Simulation summary

Au5Ag2Al (Pbam), (100) surface, 5.6 Å film / GGA-PBEsol / theoretical band gap: 0.0 eV
NiCu3, (001) film, about 13 Å thick ({10-10} on the underlying hexagonal axes) / HSE / theoretical band gap: 0.0 eV
Zr2CuZn6, (0001) film, about 11 Å thick (on the ordered crystal's own axes), with Ag for the outermost Zn / HSE / theoretical band gap: 0.0 eV
BrCoTe (R3m) / PBEsol+DMFT / theoretical band gap: 0.6 eV
HgInPSe (R3m) / WC / theoretical band gap: 0.0 eV
(100) AlGa$_2$P$_3$ surface (C2), 5.8 Å film / HSE06@PBE / theoretical band gap: 1.2 eV
ZrTi2GeO8 (Cmm2) / DFT-LDA / theoretical band gap: 1.5 eV
(111) Ca$_2$H$_6$Ru surface (Fm$\bar{3}$m), 12.3 Å film / r2SCAN+D3(BJ)-ATM / theoretical band gap: 2.9 eV
Al$_2$Na$_4$Sc$_2$Se$_5$Te$_3$ (Cm) / HSE / theoretical band gap: 1.1 eV
(100) GeMgSr surface (Pnma), 3.9 Å film / HSE / theoretical band gap: 0.0 eV
(010) Al$_6$As$_5$P surface (Cm), 6.0 Å film / HSE / theoretical band gap: 0.9 eV
Rb2NaIrBr6 (P-3m1) / HSE / theoretical band gap: 3.2 eV
(11$\bar{2}$0) CHf$_2$Si surface (P6$_3$/mmc), 6.5 Å film / HSE / theoretical band gap: 0.0 eV
cesium hexachlororuthenate(IV) (Fm$\bar{3}$m), (110) face, 7.2 Å film / PBEsol+DMFT / theoretical band gap: 0.3 eV
(100) Al$_2$InNP$_2$ surface (Imm2), 9.4 Å film / SG4 / theoretical band gap: 1.3 eV
InGaAl2P4 (I-42m), (100) surface, 8.4 Å film / HSE / theoretical band gap: 1.7 eV